According to r2SCAN+rVV10//rev-vdW-DF2, the reaction AlH2I* → AlH2* + I* on Al-terminated Al3Ti(110) (remark: this method puts whole depositions too far uphill) has a reaction energy relative to isolated adsorbed species, without coadsorbate interactions of 0.21 eV.

At the rev-vdW-DF2 level, the reaction Al(N(CH3)2)I* → Al(N(CH3)2)* + I* on Al-terminated θ-CuAl2(001) (remark: this method puts whole depositions too far uphill) shows a reaction energy relative to isolated adsorbed species, without coadsorbate interactions of 0.41 eV.

According to optB88-vdW//rev-vdW-DF2, the elementary step N(CH3)3* + * → CH3N(CH2)CH3* + H* on Mo(110) (remark: not checked against measurements) has a reaction energy relative to isolated adsorbed species, without coadsorbate interactions of -0.63 eV.

According to ωB97M-V//r2SCAN+rVV10, the reaction O-H* + MoF6 → O-MoF5* + HF on amorphous Ta2O5 with 4.7 OH per nm² (1.27 nm² cell) (remark: not checked against measurements; one patch of a glass that a learned potential made; other bonds change too; the slab has a lower form) has a reaction energy to the adsorbed products, relative to the separated reactants of -1.85 eV, an energy of the separated products relative to the separated reactants of -1.39 eV and an energy required to desorb the gaseous product of 0.47 eV.

According to RPBE//rev-vdW-DF2, the surface reaction AlH(CH3)2Cl(ads) + ScCl2(ads) → AlH(CH3)Cl(ads) + Sc(CH3)Cl2(ads) on Al/Sc-terminated Al3Sc(111) (remark: this method puts whole depositions too far uphill) has a reaction energy relative to isolated adsorbed species, without coadsorbate interactions of 0.03 eV.

According to optB88-vdW//rev-vdW-DF2, the reaction Ni(dmap)2* + H* → Ni(dmap)* + Hdmap* on Al/Ni-terminated NiAl(110) (Hdmap: 1-dimethylamino-2-propanol, dmap: 1-dimethylamino-2-propoxide) (remark: this method puts whole depositions too far uphill) has a reaction energy relative to isolated adsorbed species, without coadsorbate interactions of -0.51 eV.

According to r2SCAN+rVV10, the reaction SiCl2(g) → SiCl2* (addition to dangling bonds; the Si atom bridges the two sites) at neighbouring atoms of two dimers in one row (bare Si and bare Si) on bare Si(001)-2×1 surface (2.36 nm² cell) (remark: not checked against measurements; a state with two lone dangling bonds may have a lower, spin-polarized form) has a reaction energy relative to the separated reactants of -2.80 eV.

According to optB88-vdW//rev-vdW-DF2, Cl–Si bond cleavage in adsorbed SiCl on Cu(111), leaving Cl* and Si* (remark: not checked against measurements) has a reaction energy relative to isolated adsorbed species, without coadsorbate interactions of 0.25 eV.

According to r2SCAN+rVV10, the reaction O-[C6H11]* + MoCl5 → O-MoCl4* + [C6H11]Cl at a full inhibitor layer of 3-hexyne (bound by hexyne + H* → C6H11*; 2.7 per nm²) on amorphous TiO2 with 4.1 OH per nm² (1.46 nm² cell) (remark: not checked against measurements; one patch of a glass that a learned potential made; the separated products may be too high) has an energy of the separated products relative to the separated reactants of -0.77 eV.

At the optB88-vdW//rev-vdW-DF2 level, RuF5* + AlH2* → RuF4* + AlH2F* on Ru(0001) (remark: this method puts whole depositions too far uphill) shows a reaction energy relative to isolated adsorbed species, without coadsorbate interactions of -2.23 eV.

At the RPBE//r2SCAN+rVV10 level, the reaction HfI4 → HfI3* + I* on TiN (100), bare (1.16 nm² cell) (remark: not checked against measurements) shows a reaction energy to the adsorbed products, relative to the separated reactants of -0.40 eV.

At the RPBE//rev-vdW-DF2 level, the formation of Pt(acac)* and acac* from Pt(acac)2* on Pt(111) (acac: acetylacetonate) (remark: this method puts whole depositions too far uphill) shows a reaction energy relative to isolated adsorbed species, without coadsorbate interactions of -0.31 eV.

According to RPBE//rev-vdW-DF2, the reaction Ir(C2H5)(CO)3* + H* → Ir(CO)3* + C2H6* on Ir(111) (remark: this method puts whole depositions too far uphill; a ligand is bound by another atom than usual) has a reaction energy relative to isolated adsorbed species, without coadsorbate interactions of -0.54 eV.

At the RPBE//rev-vdW-DF2 level, the reaction Ta(HN(CH3)2)(N(CH3)2)4N* → Ta(N(CH3)2)4N* + HN(CH3)2* on N-terminated ε-TaN(10-11) (remark: this method puts whole depositions too far uphill) shows a reaction energy relative to isolated adsorbed species, without coadsorbate interactions of -2.53 eV.

At the rev-vdW-DF2 level, the SiO(a) → O(a) + Si(a) dissociation step on the Al-terminated Al3Ta(110) facet (remark: not checked against measurements) shows a reaction energy relative to isolated adsorbed species, without coadsorbate interactions of -0.29 eV.

According to optB88-vdW//rev-vdW-DF2, W(OH)* dissociation to W* + OH* over the Si-terminated tetragonal WSi2(112) slab (remark: this method puts whole depositions too far uphill) has a reaction energy relative to isolated adsorbed species, without coadsorbate interactions of 0.57 eV.